Crystal; Case; Method; Remark; Initial-state In 1s binding-energy shift (relative to its element's mean in the defect-free film) [eV]; Initial-state In 1s binding-energy shift (relative to the same atom without the defect) [eV]
a-In–Ga–Zn–O with cation ratio In:Ga:Zn = 4:1:1; "In atom (with a share of the trapped electrons; neighbours O at 2.13, 2.23, 2.25 and 2.53 Å; nearest metal In at 2.96 Å; 1.79 Å from the defect) at an O vacancy (charge 0; the missing O was bonded to 4 In; nearest metals In at 1.8 Å, In at 2.1 Å, In at 2.2 Å, In at 2.8 Å and In at 3.5 Å)"; r2SCAN; "not checked against measurements; a learned potential made the glass; includes a lasting rearrangement of the glass; with the core hole its sign may differ"; 0.56; 0.06